| Compound | Space group | System | Method | Result |
|---|---|---|---|---|
| ordered In1.5Ga0.5NAs | #38 | neutral arsenic vacancy defect (Vac_As), 32-atom cell | r²SCAN+SOC | DOS within ~0.4 eV of E_F 0.185 states/eV per atom |
| hexagonal As3Mo3Rb2 | P-6m2, hexagonal | substitutional K on the Rb site (site 1 of 2), on 1 of 8 sublattice sites | r2SCAN | DOS within ~0.4 eV of E_F 0.499 states/eV per atom |
| TaW7 | Pm-3 | Mn substituting for W (14-fold site), 7.14% Mn | rev-vdW-DF2 | DOS within ~0.4 eV of E_F 0.568 states/eV per atom |
| Cu1 Hf5 Pb3 | #193 | - | r2SCAN | DOS within ~0.4 eV of E_F 0.677 states/eV per atom |
| Cu2 Si2 U1 | #129 | neutral copper-on-uranium antisite defect (Cu_U), 30-atom cell | PBEsol | DOS within ~0.4 eV of E_F 1.186 states/eV per atom; spin polarization near the Fermi level 65.44 %; net spin magnetic moment per cell 10.17 μ_B; maximum atom-resolved spin moment 1.813 μ_B |
| Mg1 Ti1 Zn1 | #129 | - | PBEsol | DOS within ~0.4 eV of E_F 0.745 states/eV per atom |
| Mg1 Ni8 Zr3 | #8 | - | r²SCAN+rVV10 | DOS within ~0.4 eV of E_F 0.730 states/eV per atom |
| N1 Ti2 | #164 | carbon at the nitrogen position (C_N), 1 in 9 | HSE06 | DOS within ~0.4 eV of E_F 0.573 states/eV per atom |